With r²SCAN, we obtain for a (11-20) slab of Ru6Pt (R-3m) (4.0 Å thick layer) a mean nearest-neighbor separation of 2.493 Å, a film thickness (nucleus to nucleus) of 2.692 Å and a shortest interatomic distance of 2.414 Å.
With GGA-PBEsol, we obtain for the (100) surface of SmNi2Si2 (I4/mmm) (4.0 Å film) a mean nearest-neighbor separation of 2.354 Å, a film thickness (nucleus to nucleus) of 2.259 Å and a shortest interatomic distance of 2.250 Å.
With r²SCAN, we obtain for a (100) slab of Sc2Pd2Ag (P4/mbm) (14.7 Å thick layer) a mean nearest-neighbor separation of 2.721 Å, a film thickness (nucleus to nucleus) of 13.23 Å and a shortest interatomic distance of 2.633 Å.
With GGA-PBEsol, we obtain for a (010) surface slab of Ti3Ir2NiIn2Al (≈13-Å-thick layer with the outermost In substituted by Mg, indices in the ordered crystal's lattice basis) a mean nearest-neighbor separation of 2.522 Å, a vertical distance between the top and bottom atoms of 10.73 Å and a distance from a substituted site to the nearest host atom in the film of 2.656 Å.
Calculations on a (001) slab of RuNbO4 (P-421m) (11.5 Å thick layer) with r²SCAN yield a mean nearest-neighbor separation of 1.934 Å, a film thickness (nucleus to nucleus) of 10.14 Å and a shortest interatomic distance of 1.898 Å.
Calculations on a (100) slab of MoGeSi (P4/nmm) (3.4 Å thick layer) with r²SCAN yield a mean nearest-neighbor separation of 2.458 Å, a film thickness (nucleus to nucleus) of 1.703 Å and a shortest interatomic distance of 2.414 Å.
Calculations on a (11-20) slab of InGaNAs (R3m) (9.3 Å thick layer) with r²SCAN yield a mean nearest-neighbor separation of 2.128 Å, a film thickness (nucleus to nucleus) of 8.974 Å and a shortest interatomic distance of 1.855 Å.
With GGA-PBEsol, we obtain for a (11-20) surface slab of LaYCu2Si2 (≈8-Å-thick layer with the outermost Cu substituted by Au, indices in the ordered crystal's lattice basis) a mean nearest-neighbor separation of 2.575 Å, a vertical distance between the top and bottom atoms of 6.326 Å and a distance from a substituted site to the nearest host atom in the film of 2.435 Å.
Calculations on a (001) slab of Pb4SSe3 (P21/m) (12.1 Å thick layer) with HSE yield a mean nearest-neighbor separation of 2.810 Å, a film thickness (nucleus to nucleus) of 9.093 Å and a shortest interatomic distance of 2.714 Å.
With r²SCAN, we obtain for a (110) slab of Hf2Zn2Ga (Cmmm) (12.0 Å thick layer) a mean nearest-neighbor separation of 2.650 Å, a film thickness (nucleus to nucleus) of 10.63 Å and a shortest interatomic distance of 2.428 Å.
Calculations on the (311) surface of MoCr (Fd-3m) (5.4 Å film) with r²SCAN yield a mean nearest-neighbor separation of 2.326 Å, a film thickness (nucleus to nucleus) of 4.382 Å and a shortest interatomic distance of 2.226 Å.
Calculations on a (100) film of Sc4SiPS2 (about 10 Å thick, with Lu for the outermost Sc) with GGA-PBEsol yield a mean nearest-neighbor separation of 2.596 Å, a vertical distance between the top and bottom atoms of 8.476 Å and a distance from a substituted site to the nearest host atom in the film of 2.573 Å.
Calculations on a (010) slab of BaAg2VS4 (I222) (3.5 Å thick layer) with GGA-PBEsol yield a mean nearest-neighbor separation of 2.365 Å, a film thickness (nucleus to nucleus) of 2.436 Å and a shortest interatomic distance of 2.228 Å.
With r²SCAN, we obtain for the (100) surface of D022 NbAl3 (I4/mmm) (7.6 Å film) a mean nearest-neighbor separation of 2.686 Å, a film thickness (nucleus to nucleus) of 5.753 Å and a shortest interatomic distance of 2.665 Å.
With GGA-PBEsol, we obtain for a (001) surface slab of RhSb (~10 Å thick, outermost Sb replaced by As) a mean nearest-neighbor separation of 2.550 Å, a vertical distance between the top and bottom atoms of 7.925 Å and a distance from a substituted site to the nearest host atom in the film of 2.495 Å.
Calculations on the (10-10) surface of Tl2ZrF6 (P-3m1) (5.3 Å film) with HSE yield a mean nearest-neighbor separation of 2.181 Å, a film thickness (nucleus to nucleus) of 3.453 Å and a shortest interatomic distance of 1.991 Å.
With HSE, we obtain for a (010) slab of Mg2Zn2S3Te (Cm) (8.0 Å thick layer) a mean nearest-neighbor separation of 2.366 Å, a film thickness (nucleus to nucleus) of 7.267 Å and a shortest interatomic distance of 2.274 Å.
Calculations on ZrTi2Ir (Ama2) with r²SCAN (remark: doubtful) yield a mean nearest-neighbor separation of 2.623 Å, a cell parameter a of 5.112 Å, a lattice parameter b of 7.288 Å and a unit-cell parameter c of 7.306 Å.
Calculations on a (100) surface slab of Mg6AuGa (thickness ≈ 7 Å, indexed as {110} in the underlying tetragonal cell, Li substituted for the outermost Mg) with GGA-PBEsol yield a mean nearest-neighbor separation of 2.758 Å, a vertical distance between the top and bottom atoms of 4.815 Å and a distance from a substituted site to the nearest host atom in the film of 2.664 Å.
Calculations on a (100) slab of BaZnBiSb (I4/mmm) (9.1 Å thick layer) with GGA-PBEsol yield a mean nearest-neighbor separation of 2.947 Å, a film thickness (nucleus to nucleus) of 7.970 Å and a shortest interatomic distance of 2.618 Å.
With GGA-PBEsol, we obtain for a (101) surface slab of IrAuSn4 (roughly 11 Å in thickness, a {111} face of the cubic parent, outermost tin substituted with indium) a mean nearest-neighbor separation of 2.742 Å, a vertical distance between the top and bottom atoms of 9.432 Å and a distance from a substituted site to the nearest host atom in the film of 2.770 Å.
With HSE, we obtain for a (100) slab of KNa2VSe4 (I-42m) (11.2 Å thick layer) a mean nearest-neighbor separation of 2.549 Å, a film thickness (nucleus to nucleus) of 10.32 Å and a shortest interatomic distance of 2.232 Å.
Calculations on a (11-20) slab of PdTe (R3m) (16.6 Å thick layer) with r²SCAN yield a mean nearest-neighbor separation of 2.671 Å, a film thickness (nucleus to nucleus) of 15.12 Å and a shortest interatomic distance of 2.634 Å.
With r²SCAN, we obtain for a (10-10) slab of SrAgIn (P-62m) (13.5 Å thick layer) a mean nearest-neighbor separation of 3.032 Å, a film thickness (nucleus to nucleus) of 12.36 Å and a shortest interatomic distance of 2.909 Å.
With r²SCAN, we obtain for the (0001) surface of rhombohedral Ni3Se2 (R32) (9.5 Å film) a mean nearest-neighbor separation of 2.340 Å, a film thickness (nucleus to nucleus) of 8.418 Å and a shortest interatomic distance of 2.313 Å.
Calculations on a (101) slab of RbSrCl2Br (P4/mbm) (9.4 Å thick layer) with HSE yield a mean nearest-neighbor separation of 2.917 Å, a film thickness (nucleus to nucleus) of 8.414 Å and a shortest interatomic distance of 2.707 Å.
With r²SCAN+D3(BJ), we obtain for a sheet of AgP2BiSe6 (R-3) (2 layers) a mean nearest-neighbor separation of 2.325 Å, a vertical distance between the top and bottom atoms of 10.31 Å and a mean interlayer spacing ⟨d⟩ of 6.754 Å.
With r²SCAN, we obtain for a (110) slab of Ca2YAg (P4mm) (5.2 Å thick layer) a mean nearest-neighbor separation of 3.115 Å, a film thickness (nucleus to nucleus) of 2.675 Å and a shortest interatomic distance of 2.841 Å.
With r²SCAN, we obtain for the (10-10) surface of C14 HfFe2 (P63/mmc) (12.6 Å film) a mean nearest-neighbor separation of 2.602 Å, a film thickness (nucleus to nucleus) of 11.49 Å and a shortest interatomic distance of 2.412 Å.
With r²SCAN, we obtain for a (10-11) slab of WPd4 (R-3m) (9.5 Å thick layer) a mean nearest-neighbor separation of 2.675 Å, a film thickness (nucleus to nucleus) of 9.010 Å and a shortest interatomic distance of 2.610 Å.
With GGA-PBEsol, we obtain for the (100) surface of Ga4AlN3P2 (C2) (15.4 Å film) a mean nearest-neighbor separation of 2.010 Å, a film thickness (nucleus to nucleus) of 15.29 Å and a shortest interatomic distance of 1.848 Å.
With r²SCAN, we obtain for a (100) slab of Na5GaGe2 (P21/m) (11.1 Å thick layer) a mean nearest-neighbor separation of 2.734 Å, a film thickness (nucleus to nucleus) of 9.908 Å and a shortest interatomic distance of 2.299 Å.